Calculated properties

Task: estimate the r2SCAN result for CuLuO₂ (P6₃/mmc, #194).
Answer: valence-band separation Ev1 − Ev2 0.00 eV

Task: estimate the r²SCAN+rVV10 result for Rb₂Se₄W (Pnma, #62).
Answer: valence-band separation Ev1 − Ev2 0.00 eV